Task: estimate the r2SCAN result for Ti$_{2}$Pd$_{9}$Ge [P4/mmm].
Answer: absorption of a small sphere in water (400 to 700 nm) 8.9 μm²/μm³ and absorption of a small sphere in water (700 to 1350 nm) 2.5 μm²/μm³